Simulation summary

We ran r2SCAN-L on Bi2ZrCa (space group R-3m) (under uniaxial strain of -1.2% in the [1-100] direction) and found that its density of states N(E) averaged over approximately EF ± 0.2 eV is 0.244 states/eV per atom and its average Fermi velocity is 5.199 10⁵ m/s.
When WO3 (space group Pbcm) (under uniaxial strain of +1.5% in the [100] direction) is calculated with PET-OMat-S (machine-learned potential) (remark: doubtful), the E_strained − E_unstrained is 2.303 meV atom⁻¹ and the stress along the uniaxial loading direction (positive for tension) is 2.976 GPa.